{"compound": "InGaZnO4 (amorphous, low density, 5.53 g/cm³)", "system": "O atom (bonded to 1 In and 2 Ga; 2.81 Å from the defect) at an O vacancy holding one H (charge +1; as H on metal; the missing O was bonded to 1 In, 1 Ga and 1 Zn; nearest metals Ga at 1.7 Å, Zn at 2.0 Å, In at 2.3 Å, Ga at 2.8 Å and Ga at 3.3 Å)", "method": "r2SCAN", "remark": "such values missed their lab check; a learned potential made the glass; includes a lasting rearrangement of the glass", "¹⁷O quadrupolar coupling constant C_Q [MHz]": 6.24, "EFG asymmetry parameter η": 0.34}